First-principles data

HSE06 hybrid DFT gives the (100) facet of tetragonal SrRu2GeAs (space group #107) (8.5 Å thin film) a N(E) within ~0.2 eV of E_F of 0.477 states/eV per atom.